First-principles data

Formula & Symmetry & Theory & Distance to the next valence band [eV] \\
\hline
C$_{12}$H$_{9}$F$_{6}$N$_{4}$P & P2$_{1}$, monoclinic & r²SCAN+rVV10 & 0.00 \\